First-principles data

Calculations on Sr2HoCu2GaO7 (Ima2) with DFT-r2SCAN yield a C11 of 182 GPa, a C12 of 70.7 GPa, a C13 of 65.9 GPa, a C22 of 239 GPa, a C23 of 87.0 GPa and a C33 of 267 GPa.